O$_{2}$ on the unhydroxylated, clean rutile GeO$_{2}$(110) slab (0.93 intact molecules per nm²) was studied in r²SCAN+rVV10, where its smallest interatomic distance between non-bonded adsorbate O and surface Ge atoms equals 2.61 Å and its maximum change in O–O bond length upon adsorption equals -0.002 Å.